Simulation summary

Calculations on monoclinic Ba<sub>2</sub>Ir<sub>2</sub>InSn<sub>3</sub> [Cm, monoclinic] with DFT (r2SCAN) (remark: metallic, and in good metals electrons carry most of the heat) yield a B/G ratio of 2.11, a longitudinal wave velocity of 3.40 km s⁻¹, a transverse elastic wave velocity v<sub>t</sub> of 1.83 km s⁻¹, a mean sound velocity v<sub>m</sub> of 2.04 km s⁻¹, a characteristic Debye temperature Θ of 203 K and an amorphous limit of the lattice thermal conductivity of 0.44 W/(m K).
With r2SCAN+U+rVV10, we obtain for TlAgMnCl6 [P312] a heat of formation of -1.03 eV per atom.